Computed values

formula; space group; system; method; remark; result
TaPtSi; Pnma; -; r2SCAN; -; calculated E_gap 0.00 eV
Zn2Ag2Cd3P4; P-3m1; -; r2SCAN; -; "D_calc 6.343 g/cm³; average nearest-neighbor distance 2.582 Å; a-axis length 4.126 Å; lattice constant c 14.34 Å; average of the 12 shortest interatomic distances from the Cd site 3.102 Å"
ordered InTe0.5Se0.5; P-6m2; P-6m2 order with 0% unlike pairs; HSE06+D3; -; "D_calc 5.470 g/cm³; average nearest-neighbor distance 2.737 Å; a-axis length 4.179 Å; lattice constant c 35.02 Å"
AuRh8; I4/mmm; -1% biaxial strain in the (001) plane; MACE-MPA-0 (machine-learned potential); -; volume per atom 14.3 Å3/atom
SnMnAgTlI6; R3; -; WC; -; largest atomic spin magnetic moment 4.340 μB
Ni2PdHfSi4; Pm; -; r2SCAN; doubtful: it includes the strain energy of another functional's geometry; heat of formation -0.42 eV/atom
Hf3In5; Pmmm; -; SCAN; -; electronic density of states near the Fermi level (within about 0.2 eV) 0.438 states/eV per atom
CoN; F-43m; -; rSCAN; doubtful: it includes the strain energy of another functional's geometry; heat of formation 0.14 eV/atom